Computed values

1. SnSi5C2 (Pmm2): GFN1-xTB (tight binding) (remark: doubtful: it relaxed to a cell whose proportions differ from the given one's by over 8%) DOS within ~0.4 eV of EF 0.373 states/eV per atom
2. zirconium molybdenum carbide Zr2Mo2C3 (P-1): DFT (r2SCAN) DOS within ~0.4 eV of EF 0.436 states/eV per atom
3. indium gallium telluride In2GaTe3 (P-3m1), neutral missing In atom (v(In)), 24-atom cell: optB86b-vdW DOS within ~0.4 eV of EF 0.406 states/eV per atom
4. platinum selenide Pt3Se4 (R-3m), substitutional P impurity at the Se site (P(Se)) (site 2 of 2), 1 in 16: hybrid DFT (HSE06) DOS within ~0.4 eV of EF 0.243 states/eV per atom